First-principles data

1. rhombohedral Bi, (0001) facet, slab thickness = 15.5 Å: r²SCAN+D4 calculated band-gap energy 0.00 eV [experimental value: bulk Bi (R-3m): smallest direct gap = 0.01 eV (0 K, L-point gap of a semimetal, indirect band overlap)]
2. CdBe4Se5 (space group I-4m2): PBEsol formation energy per atom -0.71 eV per atom